Computed values

At the r²SCAN level, an O atom (neighbours Ga at 1.83 Å (which has 5 O), Ga at 1.83 Å (4 O), Ga at 1.93 Å (4 O); 2.93 Å from the defect) at an O vacancy holding one H (charge 0; as H on metal; the missing O was bonded to 3 Ga; nearest metals Ga at 1.6 Å, Ga at 1.8 Å, Ga at 2.3 Å, Ga at 3.3 Å and Ga at 3.7 Å) in amorphous Ga$_2$O$_3$ (remark: not checked against measurements; a learned potential made the glass; this form is never the stable one in HSE06) shows an isotropic ¹⁷O hyperfine coupling of -102 MHz, a principal ¹⁷O hyperfine value (smallest in size) of -93.0 MHz, a principal ¹⁷O hyperfine value (middle in size) of -94.0 MHz and a principal ¹⁷O hyperfine value (largest in size) of -118 MHz. According to optB88-vdW//rev-vdW-DF2, the surface reaction Si$_3$H$_8$* → SiH$_3$SiH$_2$SiH$_2$* + H* on the silicon-terminated (111) face of C54-phase TiSi$_2$ at an initial CH$_3$ coverage of 10.3 per nm² (in-plane cell area 1.36 nm²) (remark: the same calculation in rev-vdW-DF2 missed its lab check on clean surfaces' barriers; the surface itself rearranges; it may split as it lands; the layer has a lower arrangement that the search missed; the layer rearranges into a lower form than its reference; may include a further rebuilding of the surface; the barrier may be too low, as DFT didn't follow the whole path) has an activation barrier from the adsorbed reactant of 1.88 eV. According to r2SCAN+rVV10, initially clean GaAs(110) with 6.7 adsorbed HCl molecules per nm² (surface area of 1.35 nm² per cell) (remark: a rebuilt layer, which a real surface needn't reach; from a provisional projection) has a mean Cl-Ga ICOHP (added Cl bonded to 1 Ga) of -6.54 eV and a mean Cl-Ga bond order ICOBI (added Cl bonded to 1 Ga) of 0.88. According to r2SCAN+rVV10, CF$_4$ adsorbed on the bare (111) facet of Ni (not dissociated, surface concentration 1.20E14 cm-2) has a shortest nonbonded distance from adsorbate F to surface Ni of 3.15 Å and a largest change in C-F bond length on adsorption of 0.002 Å.